SnCSi3 in Cm was studied in DFT-HSE06, where its electronic density of states near the Fermi level (within about 0.4 eV) equals 0.085 states/eV per atom.